{"formula": "zinc cobaltite", "sg": "Fd-3m, #227", "xc": "r²SCAN", "density [g/cc]": 6.26, "cohesive energy [eV atom⁻¹]": 4.65}
{"formula": "Sc2Ti13Re4Os2B18", "sg": "Cmmm", "xc": "PBEsol", "density [g/cc]": 8.26, "ΔE vs. competing phases [meV per atom]": 53, "D(E_F) [per eV per atom]": 0.32}
{"formula": "1L-PtSe2/1L-MoSi2N4", "xc": "r2SCAN+rVV10", "interlayer binding energy per unit area [meV/Å²]": 16.7, "interlayer spacing [angstrom]": 3.42, "interface dipole potential step [eV]": 0.160}
{"formula": "ZnO/Zn0.875Cd0.125O heterostructure on a (10−10) ZnO substrate", "xc": "HSE06 + spin-orbit coupling", "conduction band offset of Zn0.875Cd0.125O with respect to ZnO [eV]": -0.275, "computed bandgap of ZnO [eV]": 2.47, "computed bandgap of Zn0.875Cd0.125O [eV]": 2.15}
{"formula": "P6_3mc AlN(10-10) with a C2/m Nb2Se(100) overlayer", "xc": "r2SCAN+rVV10", "remark": "this method failed a lab check: work of separation", "ideal work of separation (W_sep) [J m-2]": 1.53}
{"formula": "Ga0.125In0.875As/In0.25Al0.75As0.5Sb0.5 heterostructure on a (001) In0.375Al0.625As substrate", "xc": "HSE06 + spin-orbit coupling", "conduction band offset of In0.25Al0.75As0.5Sb0.5 with respect to Ga0.125In0.875As [eV]": 1.03, "valence band offset of Ga0.125In0.875As with respect to In0.25Al0.75As0.5Sb0.5 [eV]": -0.0819, "computed bandgap of Ga0.125In0.875As [eV]": 0.376, "computed bandgap of In0.25Al0.75As0.5Sb0.5 [eV]": 1.32}
{"formula": "P-3m1 CaMg2N2(0001) with a Pm-3m Mg3NF3(100) overlayer", "xc": "r2SCAN+rVV10", "ideal work of separation (W_sep) [J m-2]": 1.11, "smallest cross-interface atomic separation [angstrom]": 1.99, "interfacial dipole energy [eV]": -0.168}
{"formula": "Ti5Si3/InGaAs2(001) contact", "xc": "r2SCAN with HSE06 band edges", "remark": "this method failed a lab check: a barrier's change between two contacts on one III–V crystal; this method failed a lab check: a barrier's change between two nitrides or other such compounds on Si or Ge", "Schottky barrier Φ_n [eV]": -0.00414, "Schottky barrier Φ_p [eV]": 0.523}
{"formula": "PbTiO3/CaSnO3 heterostructure on a (001) AgNbO3 substrate", "xc": "a dielectric-dependent hybrid + spin-orbit coupling", "valence band offset of PbTiO3 with respect to CaSnO3 [eV]": 1.87, "computed bandgap of PbTiO3 [eV]": 2.46, "computed bandgap of CaSnO3 [eV]": 5.10}
{"formula": "Pnma PbCl2(101) with a Pnma BaCl2(101) overlayer, fit 3", "xc": "r2SCAN+rVV10", "ideal work of separation (W_sep) [J m-2]": 0.843, "smallest cross-interface atomic separation [angstrom]": 2.89, "interfacial dipole energy [eV]": 0.470}
{"formula": "double-layer NbNi2Te3", "xc": "r2SCAN+rVV10", "interlayer normal stiffness [GPa/nm]": 55.3, "shear stiffness K_s [GPa/nm]": 14.6, "vertical gap between the layers' outermost atomic centres [angstrom]": 3.12}
{"formula": "Na3CuTa4O12", "sg": "P42/nmc", "xc": "r²SCAN", "ΔH_f [eV atom⁻¹]": -2.73}